DFT results

Calculations on ordered In0.4Ga0.6P0.4As0.6 in Imm2 with LDA (remark: doubtful: the gap is so narrow that the bands may be crossed or inverted) yield a computed smallest valence-to-conduction band gap at the same k-point of 0.121 eV.

Calculations on BSF in P3m1 with DD-PBE0 yield a computed smallest valence-to-conduction band gap at the same k-point of 6.688 eV.